Computed values

When MoO2Cl2 adsorbed on a full inhibitor layer of (3-aminopropyl)triethoxysilane (bound by APTES + H* → SiC7H18NO2* + C2H6O; 1.4 per nm²) on a-SiO2 with an OH site density of 4.1 sites/nm² (surface cell area 1.45 nm², p = 10 Pa) is calculated with transition-state theory on r2SCAN+rVV10 (remark: not checked against measurements; one patch of a glass that a learned potential made; the slab has a lower form; with estimated vibrations), the log10 of the equilibrium fractional coverage by the intact molecule, ignoring reactions (400 °C) is -7.4.

We ran transition-state theory on rev-vdW-DF2//r2SCAN+rVV10 on tricarbonyl(2,3-dimethylbutadiene)ruthenium adsorbed on a full inhibitor layer of butylphosphonic acid (bound by BuPO3H2 → PC4H10O3* + ½ H2; 5.4 per nm²) on bare Cu(111) surface (surface cell area 1.48 nm², p = 10 Pa) (remark: not checked against measurements; with estimated vibrations) and found that its log10 of the equilibrium fractional coverage by the intact molecule, ignoring reactions (250 °C) is -11.7.